NbCo₄Al₅ [P4/mmm, tetragonal] | MACE-MPA-0 (machine-learned potential) | polycrystalline shear modulus in the Voigt-Reuss-Hill approximation 102.9 GPa | Young's modulus (Voigt–Reuss–Hill average) 260.8 GPa | elastic constant C11 294.0 GPa | elastic constant C12 130.3 GPa | elastic constant C13 139.6 GPa | elastic constant C33 273.9 GPa
InGa₃SbAs₃ [Pm, monoclinic] | GGA-PBEsol | polycrystalline shear modulus in the Voigt-Reuss-Hill approximation 34.18 GPa | Young's modulus (Voigt–Reuss–Hill average) 86.10 GPa | maximum zone-centre phonon frequency ω_max of the modelled cell 255.0 cm^-1 | mixing energy relative to InGa₃As₄ and InGa₃Sb₄ in the Pmm2 structure 18.35 meV per atom | Voigt-Reuss-Hill Poisson ratio ν_VRH 0.260 | empirical Vickers hardness estimate 5.161 GPa
Ta₆PtAg [Pm3̄, cubic] | PET-OMAD-S (machine-learned potential) | polycrystalline shear modulus in the Voigt-Reuss-Hill approximation 81.91 GPa | Young's modulus (Voigt–Reuss–Hill average) 216.9 GPa | elastic constant C11 384.0 GPa | elastic constant C12 116.7 GPa | elastic constant C44 58.36 GPa | Voigt-Reuss-Hill Poisson ratio ν_VRH 0.324
AgIn₂AsSe₂ [I4̄m2, tetragonal] | GGA-PBEsol | polycrystalline shear modulus in the Voigt-Reuss-Hill approximation 17.28 GPa | Young's modulus (Voigt–Reuss–Hill average) 46.88 GPa | elastic constant C11 84.37 GPa | elastic constant C12 32.31 GPa | elastic constant C13 46.75 GPa | elastic constant C33 68.41 GPa
Ba₄Ra₂As₃I₃ [P1̄, triclinic] | PET-MAD-S 1.6 (machine-learned potential) | polycrystalline shear modulus in the Voigt-Reuss-Hill approximation 10.77 GPa | Young's modulus (Voigt–Reuss–Hill average) 27.88 GPa | maximum zone-centre phonon frequency ω_max of the modelled cell 141.6 cm^-1 | mixing energy relative to Ra₂AsI and Ba₂AsI in the R3̄m structure -26.50 meV per atom | Voigt-Reuss-Hill Poisson ratio ν_VRH 0.295 | polycrystalline longitudinal elastic wave velocity vl 2.688 km s⁻¹
ZnAg₆Al [P6̄m2, hexagonal] | MACE-MPA-0 (machine-learned potential) | polycrystalline shear modulus in the Voigt-Reuss-Hill approximation 23.54 GPa | Young's modulus (Voigt–Reuss–Hill average) 64.54 GPa | elastic constant C11 114.8 GPa | elastic constant C12 70.52 GPa | elastic constant C13 59.49 GPa | elastic constant C33 141.4 GPa
HfTiOS [R3m, rhombohedral] | MACE-MPA-0 (machine-learned potential) | polycrystalline shear modulus in the Voigt-Reuss-Hill approximation 71.02 GPa | Young's modulus (Voigt–Reuss–Hill average) 185.8 GPa | elastic constant C11 241.0 GPa | elastic constant C12 88.47 GPa | elastic constant C13 131.3 GPa | elastic constant C33 288.7 GPa
Mg2ZnCd3S2Se4 [P1] | PET-OMat-S+D3(BJ) (machine-learned potential) | polycrystalline shear modulus in the Voigt-Reuss-Hill approximation 16.44 GPa | Young's modulus (Voigt–Reuss–Hill average) 44.81 GPa | maximum zone-centre phonon frequency ω_max of the modelled cell 357.8 cm^-1 | mixing energy relative to MgCd₂SSe₂ and MgZn₂SSe₂ in the Cmc21 structure 3.032 meV per atom | Voigt-Reuss-Hill Poisson ratio ν_VRH 0.363 | polycrystalline longitudinal elastic wave velocity vl 4.109 km s⁻¹
CsCl-type cesium iodide | r²SCAN | polycrystalline shear modulus in the Voigt-Reuss-Hill approximation 7.47 GPa | Young's modulus (Voigt–Reuss–Hill average) 18.62 GPa | elastic constant C11 24.20 GPa | elastic constant C12 6.21 GPa | elastic constant C44 6.60 GPa; vs measured: shear modulus = 7.3 GPa (CsCl type), Young's modulus = 18 GPa (cubic, 293 K, polycrystal average from single-crystal data), C11 = 24.5 GPa (CsCl structure, single crystal, 298 K, adiabatic, ultrasonic), C12 = 6.5 GPa (CsCl type), C44 = 6.2 GPa (single crystal, 293 K, ultrasonic)
ZrTi₃N₄O₂ [Amm2, orthorhombic] | MACE-MPA-0 (machine-learned potential) | polycrystalline shear modulus in the Voigt-Reuss-Hill approximation 34.49 GPa | Young's modulus (Voigt–Reuss–Hill average) 95.78 GPa | maximum zone-centre phonon frequency ω_max of the modelled cell 775.0 cm^-1 | mixing energy relative to Zr₂N₂O and Ti₂N₂O in the I4/mmm structure 6.923 meV per atom | Voigt-Reuss-Hill Poisson ratio ν_VRH 0.389 | polycrystalline longitudinal elastic wave velocity vl 7.359 km s⁻¹
NaAlSnTeSe3 [P1] | PET-OMat-S (machine-learned potential) | polycrystalline shear modulus in the Voigt-Reuss-Hill approximation 8.26 GPa | Young's modulus (Voigt–Reuss–Hill average) 21.27 GPa | maximum zone-centre phonon frequency ω_max of the modelled cell 360.0 cm^-1 | mixing energy relative to NaAlSnSe₄ and NaAlSnTe₄ in the I4̄ structure 1.237 meV per atom | Voigt-Reuss-Hill Poisson ratio ν_VRH 0.288 | polycrystalline longitudinal elastic wave velocity vl 2.684 km s⁻¹
Ba₂LaFeO₆ [Fm3̄m, cubic] | SevenNet-0 (machine-learned potential) (remark: not the ground state) | polycrystalline shear modulus in the Voigt-Reuss-Hill approximation 12.50 GPa | Young's modulus (Voigt–Reuss–Hill average) 35.98 GPa | elastic constant C11 104.2 GPa | elastic constant C12 95.59 GPa | elastic constant C44 24.52 GPa | Voigt-Reuss-Hill Poisson ratio ν_VRH 0.439
ZnCdHgAsI₃ [Pm, monoclinic] | PET-OMAD-S (machine-learned potential) | polycrystalline shear modulus in the Voigt-Reuss-Hill approximation 7.09 GPa | Young's modulus (Voigt–Reuss–Hill average) 18.62 GPa | maximum zone-centre phonon frequency ω_max of the modelled cell 249.2 cm^-1 | mixing energy relative to Cd₂HgAsI₃ and Zn₂HgAsI₃ in the Pm structure -1.572 meV per atom | Voigt-Reuss-Hill Poisson ratio ν_VRH 0.312 | polycrystalline longitudinal elastic wave velocity vl 2.144 km s⁻¹
TiNiGe [P6̄2m, hexagonal] | MACE-MPA-0 (machine-learned potential) | polycrystalline shear modulus in the Voigt-Reuss-Hill approximation 75.37 GPa | Young's modulus (Voigt–Reuss–Hill average) 195.3 GPa | elastic constant C11 226.9 GPa | elastic constant C12 97.11 GPa | elastic constant C13 134.6 GPa | elastic constant C33 263.7 GPa
HgZn₃Te₂S₂ [Cm, monoclinic] | PET-OMAD-S (machine-learned potential) | polycrystalline shear modulus in the Voigt-Reuss-Hill approximation 22.82 GPa | Young's modulus (Voigt–Reuss–Hill average) 60.24 GPa | maximum zone-centre phonon frequency ω_max of the modelled cell 260.4 cm^-1 | mixing energy relative to HgZn₃S₄ and HgZn₃Te₄ in the Cm structure 65.23 meV per atom | Voigt-Reuss-Hill Poisson ratio ν_VRH 0.320 | polycrystalline longitudinal elastic wave velocity vl 3.795 km s⁻¹
Mo₆CuAg [Pm3̄, cubic] | PET-OMat-S (machine-learned potential) | polycrystalline shear modulus in the Voigt-Reuss-Hill approximation 37.91 GPa | Young's modulus (Voigt–Reuss–Hill average) 106.9 GPa | elastic constant C11 305.2 GPa | elastic constant C12 143.7 GPa | elastic constant C44 21.60 GPa | Voigt-Reuss-Hill Poisson ratio ν_VRH 0.410